We ran r2SCAN0 on SnGe5SSe5 in No. 6 and found that its computed largest energy gap near the Fermi level is 1.079 eV and its computed energy of the lowest unoccupied state relative to the highest occupied state is 1.079 eV.
When a neutral S vacancy (site 1 of 2) in Zr2InS4 in P2/m (28-atom cell) is calculated with vdW-DF-cx, the electronic density of states near the Fermi level (within about 0.4 eV) is 0.403 states/eV per atom.
When Cd2ZnS2Te in No. 8 is calculated with PET-OMat-S (machine-learned potential), the wavenumber of the lowest-lying optical phonon at the Brillouin zone centre (negative if imaginary) is 40.85 cm-1.
When a (001) film of Ti5WRu6 (about 13 Å thick ({110} on the underlying cubic axes)) is calculated with optB88-vdW, the electronic density of states near the Fermi level (within about 0.2 eV) is 0.649 states/eV per atom.